Computed values

We ran DFT (r2SCAN) on Mn2GaSi in I4/mmm and found that its ρ is 6.58 g/cc, its energy above the convex hull of competing phases is 100 meV/atom, its atomization energy per atom is 3.70 eV per atom and its density of states at the Fermi level is 0.49 per eV per atom.
When Ga$_{2}$SnVO$_{4}$ in C2/m is calculated with r2SCAN+U+rVV10, the largest local moment is 1.96 μ_B, the magnetisation μ$_{0M}$ is 0.00 T, the absolute DOS spin polarization at E$_{F}$ is 0.00 % and the energy change from FM to the most stable non-FM ordering is -142 meV per magnetic atom.
When Ag$_{2}$PtZrO$_{5}$ in C2/m is calculated with DFT (r2SCAN), the calculated bandgap is 1.21 eV.
When Pd$_{3}$TiS$_{4}$ in Pm-3n is calculated with DFT-PBEsol, the ρ is 6.02 g/cc, the energy above the convex hull of competing phases is 247 meV/atom and the density of states at the Fermi level is 0.97 per eV per atom.
We ran DFT (r2SCAN) on ScHfSi in I4/mmm and found that its E$_{form}$ is -0.61 eV per atom.
We ran DFT (r2SCAN) on ZnZrN in P3m1 (remark: the magnetic order is undecided) and found that its largest local moment is 0.20 μ_B, its magnetisation μ$_{0M}$ is 0.00 T, its absolute DOS spin polarization at E$_{F}$ is 0.00 % and its energy change from FM to the most stable non-FM ordering is -1 meV per magnetic atom.
We ran DFT (r2SCAN) on BaOsO$_{3}$ in Pm-3m and found that its total magnetic moment per atom is 0.00 μB per atom.
When Ca$_{3}$SeF$_{4}$ in R-3m is calculated with DFT (r2SCAN), the V/N is 16.5 Å³ per atom.